DFT results

r2SCAN+rVV10 shifted to the HSE06 gap run on tetragonal ordered Mg0.5Cd0.5SnAs2 (I-4, #82) finished: static refractive index n(0) = 3.32, high-frequency dielectric constant = 11.0, RI at 589 nm = 4.17, optical anisotropy Δn in the long-wavelength limit = 0.032, 589 nm birefringence = 0.194, energy at which direct absorption first reaches 1 per micrometre = 0.94 eV
r2SCAN+rVV10 shifted to the HSE06 gap run on Cs6K3AlSb4 (P63/mmc) finished: static refractive index n(0) = 2.55, high-frequency dielectric constant = 6.49, RI at 589 nm = 3.23, optical anisotropy Δn in the long-wavelength limit = 0.306, 589 nm birefringence = 0.735, energy at which direct absorption first reaches 1 per micrometre = 1.77 eV
r2SCAN+rVV10 shifted to the HSE06 gap run on orthorhombic CsLa2CuS4 (Cmcm, #63) finished: static refractive index n(0) = 2.35, high-frequency dielectric constant = 5.50, RI at 589 nm = 2.51, optical anisotropy Δn in the long-wavelength limit = 0.125, 589 nm birefringence = 0.167, energy at which direct absorption first reaches 1 per micrometre = 3.19 eV
r2SCAN shifted to the HSE06 gap+SOC run on rhombohedral Cs4La3BiS8 (R-3m, #166) finished: static refractive index n(0) = 2.28, high-frequency dielectric constant = 5.21, RI at 589 nm = 2.44, optical anisotropy Δn in the long-wavelength limit = 0.119, 589 nm birefringence = 0.165, reciprocal dispersive power = 9.0